{"formula": "bare (111) face of Pt", "case": "one impact of a neutral 6.8 eV Xe atom, incident at 30° from the normal, on a line that passes 0.53 Å from Pt at the top and 0.58 Å from Pt 2.3 Å below the top, slab at 0 K, at the moment of the greatest force on the projectile", "xc": "r2SCAN+rVV10 on r2SCAN geometries", "remark": "not checked against measurements; one trajectory, not a mean", "potential energy (relative to the slab at rest and the projectile far away) [eV]": 3.96}
{"formula": "HfCl₄ on clean Ta-terminated θ-TaN(0001)", "case": "coverage 1.12 × 10¹⁴ cm⁻², molecular state", "xc": "r2SCAN+rVV10", "remark": "partly dissociated, with a bond stretched by over 18%; the surface is metastable, as it has a lower form; at best metastable, as a reacted form is lower in r2SCAN+rVV10", "net Bader charge on the adsorbate [e]": -1.14, "work function change on adsorption [eV]": -0.29}